First-principles data

HSE06-D3(BJ)//r2SCAN+rVV10 predicts that the reaction Mg(PF3)* + PF3(g) → Mg(PF3)2* at a top Mg atom (originally bonded to 5 Cl) on MgCl2(10-14) surface (simulation cell with a 1.56 nm² cross-section parallel to the surface) (remark: not checked against measurements; a state may be metastable) has an energy of reaction for ligand uptake of 0.57 eV.
PBEsol + harmonic transition-state theory on rescaled r2SCAN geometries and vibrations predicts that B migration by the interstitial mechanism in ZrC (Fm-3m) (remark: not checked against measurements; most of the impurity would be trapped at vacancies, so a measured diffusivity would be lower) has a common logarithm of the diffusion constant in m² s⁻¹ at 100 °C of -15.8, a common logarithm of the diffusion constant in m² s⁻¹ at 400 °C of -11.8, a common logarithm of the diffusion constant in m² s⁻¹ at 800 °C of -10.0, an Arrhenius activation energy Ea of diffusion at 400 °C of 0.66 eV and a log₁₀ of the diffusivity prefactor in m²/s at 400 °C of -6.9.
r2SCAN+rVV10//rev-vdW-DF2 predicts that CH3CH2OH adsorbed on Ru(0001) precovered with 1.9 chd per nm² (1.59 nm² cell, chd: 1,3-cyclohexadiene) (remark: the same calculation in rev-vdW-DF2 missed its lab check on clean surfaces) has an adsorption energy (negative values indicate binding) of -0.67 eV.
r2SCAN gives monoclinic (P21/c) ZrO2 with Sr on 3.12% of the cation sites, compensating vacancies on 1.56% of the O sites and uncompensated vacancies on 1.56% of the O sites (stress-free, one quasi-random Zr31SrO62 cell) (remark: not checked against measurements) a minimum pseudocubic lattice parameter of 5.157 angstrom, a pseudocubic lattice parameter bpc, with apc ≤ bpc ≤ cpc of 5.238 angstrom and a longest pseudocubic axis of 5.328 angstrom.
ωB97M-V/C-PCM//B3LYP-D4 predicts that the aqueous oxidation of the Si-Ge bond of SiH(GeH3)2-GeH3 (a cluster model of SiGe) by H2O2 with NH3 (3 further explicit waters, etchant at 1 mol/L, its parts already together, multistep oxidation) (remark: this method missed its lab check; ωB97M-V's barriers for Ge and SiGe are far above those from measured etch rates) has a largest free energy barrier at 25 °C measured from the reactants or any preceding minimum of 83.0 kJ/mol and a per-bond log10 TST rate (rate in s⁻¹) for 1 M preassociated etchant at T = 25 °C of -1.8.
HSE06 gives a Fe substitutional on Hf (FeHf) in ordered Hf0.5Zr0.5O2 (Pc) (N↑ − N↓ equivalent to 5 μB at q = -1 and 4 μB at q = -2) (remark: from an extrapolated curve; such barriers missed their lab check, and real ones can be far lower) a height of the crossing point above the initial-state minimum in the configuration coordinate diagram, electron capture at q = -1 of 0.45 eV.
PBEsol predicts that the Si impurity on the (111) surface of cubic Rh (Fm-3m) (surface: vicinal (332) (unreconstructed), step: B (close-packed, triangular microfacet), terrace width: 12.3 Å, line density: 1 Si/8.0 Å of step, site: substitutional Si_Rh (top layer, mid-terrace)) has a height h above the ideal (unrelaxed) terrace of -0.16 angstrom and a shortest silicon-rhodium distance of 2.54 angstrom.
HSE06 gives a near-interface V_O–N defect in the a-SiO2/β-Ga2O3(-201) stack (1.0 Å on the β-Ga2O3 side of interface 1) (remark: one site in one model; this method missed its lab check) an A_iso(14N) of the atom with the highest spin population, q = 0 of 27.1 MHz.
r2SCAN predicts that an In atom (bonded to 5 O; 2.88 Å from the defect) at an O vacancy holding two H (charge 0; as two H on metals; the missing O was bonded to 3 In; nearest metals In at 1.8 Å, In at 2.3 Å, In at 2.4 Å, In at 3.1 Å and In at 3.3 Å) in non-crystalline In-Zn oxide of metal composition In:Zn = 5:1 (remark: not checked against measurements; a learned potential made the glass; with the core hole its sign may differ) has an In 1s binding energy shift without final-state effects, relative to the In average in the defect-free film of 0.24 eV and an In 1s binding energy shift in the initial-state approximation, relative to the same atom without the defect of 0.20 eV.
HSE06 band edges on the r2SCAN+rVV10 line-up gives (001)-oriented polar orthorhombic Hf0.5Zr0.5O2 (space group Pca2_1) between short-circuited (110)-oriented tungsten electrodes (8 cation planes thick, ordered alloy, bcc W strained to fit the film, abrupt single-domain model, polarization counted from cubic fluorite, with Mo in place of all the outermost cations and 1 O added for each outermost cation at its top interface, polarized toward the top interface) (remark: this method missed its lab check) an n-type Schottky barrier with polarisation pointing away from the interface of 2.01 eV, an electron barrier height for polarization directed toward the interface of 2.65 eV, a hole barrier height for polarization directed away from the interface of 3.78 eV and a Φp (P pointing toward the interface) of 3.14 eV.
TASK gives a regular Si-Si bond with added H and Cl near the interface of Si4O5N2 on Si(001) (1.0 angstroms inside the silicon from interface 1) (remark: one site in one model; one charge is only metastable; the defect moves or rebonds away from this site; its rebonding leaves an atom further out short of a bond; the same calculation in HSE06 missed its lab check) a defect level (0/-1) above EV of silicon of 2.00 eV.
r2SCAN predicts that a regular Si-Si bond with added 2 Cl near the interface of nitrided SiO2 on Si(001) (1.2 angstroms inside the silicon from interface 1) (remark: one site in one model; the defect moves or rebonds away from this site; not checked against measurements) has a passivation energy E_pass vs. molecular Cl2 (EF = Ev + Eg/2 of Si, exothermic if negative) of -1.04 eV and a passivation reaction energy (negative if exothermic) from 2 HCl, releasing H2 (Fermi level at mid-gap of Si) of 0.89 eV.
rev-vdW-DF2 + harmonic transition-state theory predicts that outdiffusion of nitrogen at the Al3Ti(110) surface with Al termination (4 N* per cell, areal density 5.7 nm⁻², weakest-binding N emerging from its minimum-energy site ≤ 2.15 Å deep to its minimum-energy surface site, other N* staying adsorbed) (remark: not checked against measurements) has a log10 k (k in s⁻¹) at 200 °C of 9.8, a log10 k (k in s⁻¹) at 300 °C of 10.4 and a log10 k (k in s⁻¹) at 400 °C of 10.8.
LAK on r2SCAN geometries gives S_N-doped cubic BN (F-43m) at 6.25% N-site occupancy (5.3×10^21 cm^-3) (periodic dopants in charge state q = 0, undoped lattice parameters from r2SCAN, w/o SOC) (remark: not checked against measurements; the Fermi level is uncertain) an electron Fermi energy referenced to the conduction band edge of 0.987 eV.
RPBE gives an individual Ta atom on the (111) surface of Pd (remark: the same calculation in r2SCAN+rVV10 missed its lab check on metal adatoms; the program warned about an electronic state; the slab's magnetism may be an artefact) an adsorption energy relative to the free atom (negative = bound) of -6.661 eV.
PBEsol ΔSCF on r2SCAN+rVV10 geometries predicts that a surface O atom (bonded to H and 3 Hf; 3.4 Å below the adsorbate-free surface's top heavy atom) beside reacted HF (split into F (on Hf) and H (on O)) on F-terminated amorphous HfO2 (6.7 F nm⁻²) (adsorbed at an areal density of 0.84/nm²) (remark: its lab check passed, but had no case like this; one small patch, and a learned potential made the glass; the surface is metastable, as it has a lower form; other products may be lower) has an O 1s core ionization energy (relative to the vacuum level of the surface with no adsorbate, calibrated using one experimental peak) of 538.00 eV and an O 1s BE shift from the substrate signal of 2.23 eV.
r2SCAN+rVV10 predicts that the reaction Si-Si + NH3 → Si-NH2 + H-Si of one molecule with one Si-Si bond in silicon-rich a-SiN:H ([H] = 13 at.%, cell composition Si52N56H16) (reacting bond 2.43 Å long, chosen for a low transition-state energy, attacked atom Si bonded to 3 N and 1 Si, leaving atom Si bonded to 1 H, 2 N and 1 Si, angles 106°, 110° and 117° to the bond) (remark: the glass is a bond-switching model; other bonds change too) has a change in zero-point energy on reaction (from the free molecule and the empty glass) of 0.12 eV.
r2SCAN+rVV10 predicts that the etch reaction NiCl2(s) + Hacnac(g) → NiCl(acnac)(g) + HCl(g) (acnac = 4-iminopent-2-en-2-olate) of solid NiCl2 (R-3m) (remark: another spin state is close in energy) has an overall reaction energy per atom removed of 2.20 eV.
r2SCAN with HSE06 band edges predicts that a Rh substitutional on Ga (RhGa) in cubic ordered Ga0.875Al0.125As (F-43m) (ordered compound, not a random alloy, Wyckoff site 4a, 4 × As at d_avg = 2.46 Å, Δμi = 0 for every element i (relative to the pure element)) (remark: not checked against measurements) has a formation energy with the Fermi level at midgap of 2.00 eV and a favored charge state for the Fermi level at the gap center of 0.00 e.
PBEsol predicts that the band of the antisymmetric Mo-Cl stretch of Cl bonded to Mo (2 modes per cell) at the reacting site before the step O-MoCl4* + H2O → O-MoCl3(OH)* + HCl (earlier: MoCl5 binds at O-H and loses Cl as HCl) on hydroxylated α-Al2O3(0001) (15.3 bridging OH/nm²) (cell covering 1.4 square nanometres) has a bond length averaged over the stretching bonds of 2.315 angstrom.
r2SCAN on HSE06 geometries gives the Ca-Zn pair (CaGa–ZnGa) in beta-Ga2O3 (C2/m) (charge -1, spin 1/2, on the Ga site with 4 O at a mean 1.84 Å and the Ga site with 6 O at a mean 2.00 Å, about C1 symmetry, nucleus: O with 3 Ga at 1.86 to 1.98 Å, 2.98 Å from the atom with the most spin) (remark: in a test radical the isotropic part was over 25% off the all-electron value) a ¹⁷O Fermi contact term of -3.49 MHz and a ¹⁷O dipolar hyperfine coupling T (A∥ = a_iso + 2T) of -5.58 MHz.
PBEsol gives the band of the bend of GeH bonded to three Si (2 modes per cell) at the reacting site before the step Cl* + H* → HCl(g) (at an adatom and the nearest rest atom (Si-Cl and Ge-H)) on otherwise clean Si(111)-2×2 with adatoms (1.5 nm² cell) (remark: not checked against measurements) an IR intensity per cell with the field normal to the surface of 0.0 km/mol.
G0W0@ωB97X-D3(BJ)//ωB97X-D3(BJ) predicts that gaseous MoOBr3 (name: tribromooxomolybdenum) (remark: not checked against measurements) has an IE of occupied level 7, numbered from the top with degenerate levels merged of 12.0 eV, an IE of occupied level 8, numbered from the top with degenerate levels merged of 12.3 eV, an IE of occupied level 9, numbered from the top with degenerate levels merged of 12.6 eV, an IE of occupied level 10, numbered from the top with degenerate levels merged of 12.9 eV, an IE of occupied level 11, numbered from the top with degenerate levels merged of 13.2 eV and an IE of occupied level 12, numbered from the top with degenerate levels merged of 13.2 eV.
LAK on r2SCAN geometries gives a Zn atom (neighbours O at 1.89, 1.95, 2.03 and 2.08 Å; nearest metal Ga at 2.99 Å; 3.84 Å from the defect) at interstitial H (charge +1; as a hydroxyl; nearest metals Ga at 2.3 Å, Zn at 2.3 Å, Ga at 2.7 Å, Ga at 3.0 Å and Ga at 3.6 Å) in non-crystalline Ga-Zn oxide of metal composition Ga:Zn = 5:1 (remark: such values missed their lab check; a learned potential made the glass; the sign means little, as η is near 1) a zinc-67 quadrupolar coupling C_Q of 18.6 MHz and a quadrupolar asymmetry parameter ηQ of 0.90.
PBEsol predicts that lanthanum and molybdenum co-doped ZrO2, monoclinic P21/c polymorph, 6.25% and 3.12% of cation sites respectively (zero pressure, one Zr29La2MoO64 SQS) (remark: not checked against measurements) has a relative energy (polar Pca2_1 phase = 0) of -31.6 meV per formula unit.
optB88-vdW//rev-vdW-DF2 gives Al(C2H5)2I adsorbed on Al/Cu-terminated η2-CuAl(001) (axes b < c < a) (remark: the same calculation in rev-vdW-DF2 missed its lab check) an adsorption energy (negative values indicate binding) of -1.98 eV and a ΔE_form (ref. Al(s), CH4(g), HI(g), H2(g)) of -0.37 eV.
r2SCAN+rVV10 predicts that a polar orthorhombic Hf0.5Zr0.5O2(111) thin film (space group Pca2_1) with iridium (111) top and bottom electrodes shorted together (6 cation planes thick, ordered alloy, fcc Ir strained to fit the film, abrupt single-domain model, polarization counted from cubic fluorite, with 1/2 O added and 1/2 H added for each outermost cation at its top interface, polarized away from the top interface, at the interface that the polarization points away from) (remark: not checked against measurements) has a N_contacts/A for O(film)–Ir(electrode) of 11.0 per nm², a length of the shortest contact between oxygen in the film and iridium in the electrode of 1.98 angstrom, an average O(film)–Ir(electrode) contact distance of 2.14 angstrom, a N_contacts/A for Hf(film)–Ir(electrode) of 2.2 per nm², a length of the shortest contact between hafnium in the film and iridium in the electrode of 3.55 angstrom and an average Hf(film)–Ir(electrode) contact distance of 3.55 angstrom.
r2SCAN+rVV10 gives (0001)-oriented wurtzite Al0.67Sc0.33N sandwiched between bottom Pt(111) and top Au(111) in short circuit (8 cation planes thick, ordered alloy with zigzag chains of the rarer cation, fcc Pt and fcc Au strained to fit the film, abrupt single-domain model, polarized toward the top interface, at the interface that the polarization points away from) (remark: not checked against measurements) a d(outermost film cations–first electrode plane) of 2.56 angstrom, a first-layer buckling of the electrode of 0.40 angstrom, an areal Bader charge density of the nearer half of the electrode of 0.47 e/nm², a mean Bader charge q_Bader of the film's outermost N of -1.84 e and a maximum height of the film's N atoms above its outermost cation plane of 0.49 angstrom.
RPBE//rev-vdW-DF2 gives the reaction SiF3I* → SiF2I* + F* on Ni/Si-terminated NiSi(010) (axes b < a < c) (remark: the path may rise further; only an estimate, as no saddle converged; the reactant is unbound in this method, so this means little) an activation energy from the adsorbed reactant of 0.47 eV.
harmonic transition-state theory on optB88-vdW//rev-vdW-DF2 gives the reaction Me-amd* → CH3CNCH3* + CH3N* on Co/Si-terminated CoSi2(110) (Me-amd: N,N'-dimethylacetamidinate) (remark: the same calculation in rev-vdW-DF2 missed its lab check on barriers) a log10(kf/s⁻¹) at 200 °C of 5.1, a log10(kf/s⁻¹) at 300 °C of 6.4, a log10(kf/s⁻¹) at 400 °C of 7.3 and a common logarithm of the rate constant of the back reaction in s⁻¹ per site, at 300 °C and unit coverages of -1.5.
RPBE//rev-vdW-DF2 gives the reaction Mo((CH3)3CN)2Cl2* → Mo((CH3)3CN)Cl2* + (CH3)3CN* on Mo(110) precovered with 3.4 C2H5 per nm² (1.75 nm² of surface per periodic cell) (remark: it may split as it lands) an activation energy from the adsorbed reactant of 1.31 eV.
PBE0-D3(BJ)/SMD//B3LYP-D4 predicts that the hydrolytic cleavage of the Si–O bond in aqueous Si(OH)3-OH (competing associative path, not the lowest found, 6 extra explicit waters, pure water) (remark: this method missed its lab check) has a largest free energy barrier at 25 °C measured from the reactants or any preceding minimum of 73.3 kJ/mol.